* Sr2SiSe4 (space group P21/m): r2SCAN+rVV10 elastic stiffness C44 16.8 GPa, elastic stiffness C55 26.8 GPa, elastic stiffness C66 8.1 GPa, elastic stiffness C15 -14.3 GPa, elastic stiffness C25 2.1 GPa, elastic stiffness C35 6.4 GPa